With r²SCAN, we obtain for ZrHf$_3$Ge$_4$Sb$_4$ (I4mm, #107) (at 3 GPa) a change in volume of -2.629 %.
Calculations on delafossite AgAlO2 (R-3m) (at 1.5 GPa) with r²SCAN yield a change in volume of -0.841 %.
With r2SCAN+rVV10, we obtain for ZrWS2Te2 (P3m1) (at 4 GPa) a change in volume of -7.785 %.
Calculations on BaSrPdGa (R3m) (at 4 GPa) with r²SCAN yield a change in volume of -15.10 %.